Simulation summary

Crystal & Space group & System & Functional & Remark & Result \\
\hline
intermetallic LaCuAuAg & R3m, rhombohedral & - & LDA & - & electronic DOS in a window of about ±0.2 eV centered on the Fermi energy 0.602 states/eV per atom; average Fermi velocity 4.797 10⁵ m/s \\
intermetallic PdAuAgIn & I-4m2, tetragonal & - & MS2 & - & electronic DOS in a window of about ±0.2 eV centered on the Fermi energy 0.376 states/eV per atom; average Fermi velocity 9.587 10⁵ m/s \\
intermetallic TaNiCu & P-6m2, hexagonal & - & HSE06 & - & electronic DOS in a window of about ±0.2 eV centered on the Fermi energy 0.578 states/eV per atom; average Fermi velocity 5.629 10⁵ m/s; isotropic shear modulus μ (Hill approximation) 69.04 GPa; isotropic Young's modulus in the Voigt–Reuss–Hill (VRH) scheme 185.9 GPa; C$_{11}$ 312.5 GPa; C$_{12}$ 175.5 GPa \\
Ag5Pd & P-62m & - & HSE06 & - & electronic DOS in a window of about ±0.2 eV centered on the Fermi energy 0.269 states/eV per atom \\
intermetallic MgRh$_3$In$_2$ & P-3m1, trigonal & - & LDA & - & electronic DOS in a window of about ±0.2 eV centered on the Fermi energy 0.253 states/eV per atom \\
TaMoGa & I4mm & - & vdW-DF3-opt2 & - & electronic DOS in a window of about ±0.2 eV centered on the Fermi energy 0.364 states/eV per atom; average Fermi velocity 3.642 10⁵ m/s \\
intermetallic YNbGa & P4/nmm, tetragonal & in the YNbSi lattice & r2SCAN & - & electronic DOS in a window of about ±0.2 eV centered on the Fermi energy 0.577 states/eV per atom; Drude ħω_p (rms average over x, y and z) 3.827 eV; intraband plasma energy for polarisation parallel to the basal plane 4.431 eV; directionally averaged resistivity–mean free path product 17.38 10⁻¹⁶ Ω m²; bulk resistivity × MFP, basal plane 13.43 10⁻¹⁶ Ω m² \\
Ni3S & Cmcm & - & PBEsol & - & electronic DOS in a window of about ±0.2 eV centered on the Fermi energy 0.932 states/eV per atom \\
TiV2C & Cmcm & - & mBEEF & - & electronic DOS in a window of about ±0.2 eV centered on the Fermi energy 0.687 states/eV per atom \\
intermetallic Cr$_2$Ga & I4/mmm, tetragonal & - & r2SCAN & - & electronic DOS in a window of about ±0.2 eV centered on the Fermi energy 0.787 states/eV per atom; average Fermi velocity 3.021 10⁵ m/s \\
Ag$_2$CuGeS$_4$ & I-4, tetragonal & - & HSE06 & doubtful: the run may have ended in a false, metastable or unconverged electronic or spin state & electronic DOS in a window of about ±0.2 eV centered on the Fermi energy 0.623 states/eV per atom \\
intermetallic Hf$_4$PtPd & P4/mmm, tetragonal & [001] axis strained uniaxially by +1.2% & PBEsol & - & electronic DOS in a window of about ±0.2 eV centered on the Fermi energy 0.551 states/eV per atom; strain-induced change in total energy 0.800 meV per atom; uniaxial tensile stress (negative in compression) 1.052 GPa \\
AgCuSi (silver copper silicide) & P-6m2, hexagonal & - & LDA & - & electronic DOS in a window of about ±0.2 eV centered on the Fermi energy 0.293 states/eV per atom; average Fermi velocity 8.102 10⁵ m/s \\
intermetallic Nb$_2$MoRu & P4/mmm, tetragonal & - & LAK & - & electronic DOS in a window of about ±0.2 eV centered on the Fermi energy 0.336 states/eV per atom; average Fermi velocity 6.712 10⁵ m/s \\
Ta3RuCd2 & P4/mmm & - & HSE06 & - & electronic DOS in a window of about ±0.2 eV centered on the Fermi energy 0.533 states/eV per atom \\
rhombohedral LaFeO3 & R-3c & -3% uniaxial strain along [0001] & r2SCAN & doubtful: the average over energy may be far from the value at the Fermi level itself, and can even change the other way & electronic DOS in a window of about ±0.2 eV centered on the Fermi energy 0.225 states/eV per atom \\
intermetallic MoPt$_2$ & Immm, orthorhombic & +1.6% (100) biaxial strain, out-of-plane dimension fixed & r2SCAN & - & electronic DOS in a window of about ±0.2 eV centered on the Fermi energy 0.626 states/eV per atom; average Fermi velocity 5.190 10⁵ m/s; strain-induced change in total energy 16.13 meV per atom; half-trace of the in-plane stress tensor (compression negative) 10.20 GPa \\
Cu$_2$Tl$_2$STe$_3$ & C2, monoclinic & - & r2SCAN & - & electronic DOS in a window of about ±0.2 eV centered on the Fermi energy 0.090 states/eV per atom \\
intermetallic PdCd & Pm-3m, cubic & - & HSEsol & - & electronic DOS in a window of about ±0.2 eV centered on the Fermi energy 0.336 states/eV per atom \\
TaMoN$_2$ (tantalum molybdenum nitride) & Cmc2$_1$, orthorhombic & - & MS0 & - & electronic DOS in a window of about ±0.2 eV centered on the Fermi energy 0.444 states/eV per atom \\
intermetallic Ta$_2$WNb & F-43m, cubic & in the Ta$_2$WMo lattice & TM & - & electronic DOS in a window of about ±0.2 eV centered on the Fermi energy 0.991 states/eV per atom; average Fermi velocity 6.432 10⁵ m/s \\
intermetallic Y$_3$RuZn$_2$ & P4/mmm, tetragonal & - & HSE06 & - & electronic DOS in a window of about ±0.2 eV centered on the Fermi energy 0.612 states/eV per atom \\
intermetallic Au$_3$Ag$_3$Sn$_2$ & P-6m2, hexagonal & in the Ni$_3$Ag$_3$Sn$_2$ lattice & r2SCAN & - & electronic DOS in a window of about ±0.2 eV centered on the Fermi energy 0.218 states/eV per atom \\
InGa2AlN2As2 & Pm & at 4 GPa & LDA & - & electronic DOS in a window of about ±0.2 eV centered on the Fermi energy 0.166 states/eV per atom \\